Ag2Te3 (Immm), (001) surface, 14.9 Å film; HSE06 (remark: doubtful: it includes the strain energy of another functional's geometry); surface formation energy: 0.24 J m⁻²
hexagonal Nb2CSi(11-20) slab (P6_3/mmc), 6.4 Å slab; r2SCAN; density of states within about 0.2 eV of the Fermi energy: 0.475 states/eV per atom
monoclinic Pd11In5 (P2/m); r2SCAN; lattice parameter along the a axis: 5.654 angstrom; lattice parameter b: 4.106 angstrom; lattice parameter c: 11.28 angstrom
tetragonal ZrNi4P2 (P4_2/mnm), tungsten substituting for zirconium, site fraction 1/4; r2SCAN; density of states within about 0.4 eV of the Fermi energy: 0.666 states/eV per atom
mu-Ta7Fe6(10-11) slab, 8.4 Å slab; r2SCAN (remark: doubtful); work function Φ: 4.14 eV
rhombohedral InCr3VTe8 (R3m); r²SCAN+rVV10; density of states within about 0.4 eV of the Fermi energy: 0.314 states/eV per atom; spin polarization around the Fermi energy: 74.52 %; maximum site-projected spin moment: 3.255 Bohr magnetons
tetragonal CaLa2SnO (P4/mmm), neutral vacant calcium site, simulation box of 30 atoms; PBEsol; density of states within about 0.4 eV of the Fermi energy: 0.693 states/eV per atom
cubic MgAgSn(110) slab (F-43m), 9.1 Å slab; PBEsol; density of states within about 0.2 eV of the Fermi energy: 0.584 states/eV per atom
tetragonal Nb5Ru(110) slab (P4/mmm), 6.8 Å slab; PBEsol; density of states within about 0.2 eV of the Fermi energy: 1.220 states/eV per atom
Tl2PtCl4Br2 (I4/mmm); HISS; electron effective mass m*: 0.60 mₑ
monoclinic Tl2Cu2HfSe4 (C2/m), neutral vacant thallium site, supercell size: 27 atoms, reference: pure elements; r²SCAN+rVV10 (remark: doubtful: it includes the strain energy of another functional's geometry); ΔEf: 0.81 eV
orthorhombic Ti5TaCo6(010) slab (Cmmm), 6.3 Å slab; r2SCAN (remark: doubtful); density of states within about 0.2 eV of the Fermi energy: 0.651 states/eV per atom; spin polarization around the Fermi energy: 4.41 %; maximum site-projected spin moment: 1.396 Bohr magnetons